Crystal, System, Method, Remark, Segregation energy relative to the same defect in bulk MoSi2 (negative = favourable) [eV]
diffusion of the Si vacancy along the coincidence interface of tetragonal MoSi2(110) with N-terminated TiN(111), "near-coincidence 4:9 cell, rotated through 0.1°, TiN layer under 0.9% and 0.6% in-plane strain", RPBE, the same calculation in r2SCAN missed its lab check; an idealized interface, -1.12
diffusion of the pair of substitutional Cl and a vacancy on Si sites along the (211) twin boundary in C11b MoSi2, -, RPBE, not checked against measurements, -1.81
diffusion of the interstitial N along the coincidence interface of tetragonal MoSi2(110) with Si-terminated 3C-SiC(111), "near-coincidence 4:9 cell, rotated through 0.1°, SiC layer under -2% and -2.3% in-plane strain", DFT-PBEsol, the same calculation in r2SCAN missed its lab check; an idealized interface, -4.17
diffusion of the Si self-interstitial along the coincidence interface of tetragonal MoSi2(110) with Ti(0001), "matched at 4:9 surface cells, rotated by 0.1°, Ti strained by 2.8% and 2.5%", RPBE, "the same calculation in r2SCAN missed its lab check; an idealized interface; metastable, as the host can rebuild around the defect; the defect probably lies lower away from the interface", -4.09